Simulation summary

1. YScAlInN4 (P2/m), neutral Sc vacancy, 32-atom cell: HSE06 computed maximum gap around the Fermi energy 1.461 eV, computed HOMO-LUMO gap 0.000 eV, cell spin magnetic moment 3 Bohr magnetons, largest atomic spin magnetic moment 0.349 Bohr magnetons
2. hexagonal La2RuCo3 (P63/mmc): r²SCAN average DOS within approximately ±0.4 eV of the Fermi level 1.236 states/eV per atom, modulus of rigidity (Hill average) 26.21 GPa, E_Hill 73.07 GPa, c11 144.8 GPa, c12 75.25 GPa, c13 111.8 GPa
3. Hf3ZrS5Te3 (Pm), neutral S vacancy (site 3 of 5), 24-atom cell: r²SCAN+D3(BJ) (remark: doubtful: the moment doesn't fit the electron count, so bands are partly filled on this k-mesh) cell spin magnetic moment 1.328 Bohr magnetons, largest atomic spin magnetic moment 0.163 Bohr magnetons
4. hexagonal AlB2 (P6/mmm), Ag on the Al site, substituted fraction x = 1/24: HSE06 average DOS within approximately ±0.4 eV of the Fermi level 0.111 states/eV per atom
5. cubic MgZrRuRh(110) surface (F-43m), 4.5-Å-thick slab: HSE03 WF 4.2 eV
6. tetragonal ordered Zr2.5Ti0.5Zn2 (P4/mmm): r²SCAN+rVV10 formation energy -0.2 eV atom⁻¹
7. orthorhombic ordered PbSe0.5Te0.5 (Pmm2): SCAN+rVV10 cell volume per atom 32 Å³ per atom
8. Ag7Al (P-1), neutral B interstitial, 24-atom cell, Ag-rich: r²SCAN ΔEf 2.2 eV
9. tetragonal Zr5RhZn4 (P4/mmm), neutral Zn vacancy defect (8-fold site), vs. pure elements, 40 atoms/cell: MACE-MPA-0 (machine-learned potential) ΔEf 1.7 eV
10. orthorhombic FeIr2Rh(110) surface (Pmm2), 4.3-Å-thick slab: PBEsol (remark: not the ground state) specific surface energy 2.5 J m⁻²
11. monoclinic WMo2S6 (Cm), ultrathin sheet, layer number N = 1: HSE06+D3(BJ) computed energy gap 2.1 eV
12. monoclinic Pb3SSe2 (C2/c): PBEsol modulus of rigidity (Hill average) 30.69 GPa, E_Hill 77.69 GPa, isotropic Poisson ratio (VRH) 0.266, polycrystalline longitudinal sound velocity 3.433 km/s, speed of sound (shear waves, polycrystal) 1.939 km/s
13. AuCoF6, Ni on the Co site in a sheet, substituted fraction x = 1/4: HSEsol computed maximum gap around the Fermi energy 3.396 eV, computed HOMO-LUMO gap 3.396 eV, cell spin magnetic moment 13 Bohr magnetons, largest atomic spin magnetic moment 3.125 Bohr magnetons
14. CdGa6N2P5 (Imm2), close pair: r²SCAN largest atomic spin magnetic moment 0.123 Bohr magnetons
15. tetragonal KNbO3, Eu on the K site, with 16.7% europium: PBEsol unit cell dimension a 3.988 Å, c 3.989 Å, average distance from the impurity site to the 12 nearest atoms 2.759 Å, relative change in mean atomic volume -0.982 %
16. trigonal FrLi3S2 (P-3m1): PBE0 median optical transition energy 8.211 eV